Calculated properties

## AgNaO₄Rh₂ (P2/m), temperature: 300
Boltzmann equation in PET-MAD (on a structure that the potential relaxed and DFT didn't) results
free path beyond which half of the heat is carried at 300 K by the Boltzmann equation in a learned potential: 8.5 nm

## ilmenite-type O₃SnTi
r2SCAN with independent particles and HSE06's gap results
limiting solar efficiency of a film 30 nm thick: 1.6 %

## Bi₂I₂Mg (P3̄m1)
r2SCAN+rVV10 results
volume: 36.4 Å³/atom

## BaFrH₆Rh (F4̄3m)
r2SCAN meta-GGA results
magnetic moment: 0.00 μB/atom

## N₃NaTh₂ (Immm)
r2SCAN+rVV10 results
magnetic moment: 0.00 μB/atom

## L12 ZrAl3 (Pm-3m)
r2SCAN meta-GGA results
phonon-limited resistivity at 300 K along the best direction in r2SCAN: 9.94 μΩ cm
ratio of the highest to the lowest resistivity by direction in r2SCAN: 1
phonon-limited resistivity at 77 K by Ziman's formula in r2SCAN: 1.02 μΩ cm
rise of the phonon-limited resistivity with temperature at 300 K in r2SCAN: 0.39 % per K
Drude lifetime of the electrons at 300 K in r2SCAN: 10.6 fs
plasma energy in r2SCAN: 6.81 eV

## Bi₂Cs₂Pd (Cmcm)
r2SCAN+rVV10 results
remark: without LO-TO splitting
highest zone-center phonon: 194 cm-1

## LiSbSn (F4̄3m), wavelength: 250, thickness: 10
PBEsol, from the optical spectrum results
plasma energy of the free electrons: 2.11 eV

## HfNW₃ (P4/nmm)
r2SCAN meta-GGA results
formation energy: -0.71 eV/atom

## BrClGe (P3m1)
the Bethe-Salpeter equation (on r2SCAN's bands) results
binding energy of the lowest singlet exciton by the Bethe-Salpeter equation: 0.244 eV
height of the lowest singlet exciton above the lowest triplet: 303.7 meV

## LuMg₂O₆Sb (R3)
a calculation of effective masses (r2SCAN on HSE06's structure, without spin-orbit coupling) results
mean hole mass: 4.91 mₑ
density-of-states mass of the electrons: 0.42 mₑ
electron mass in the lightest direction: 0.41 mₑ
electron mass in the heaviest direction: 0.45 mₑ
electrons' distance to the next band at their edge: 3.31 eV
density-of-states mass of the holes: 12.28 mₑ

## Ge2TeO6 (P-31m)
HSE06 hybrid DFT results
calculated band gap: 3.07 eV